Simulation summary

r²SCAN+rVV10 run on NaTl₂In₃Br₆ (sodium thallium indium bromide) (C2/m) finished: calculated least direct gap with spin-orbit coupling = 1.92 eV
r²SCAN run on Y3PdN (Cmcm) finished: magnetisation = 0.063 T, spin polarisation at Fermi level = 40 %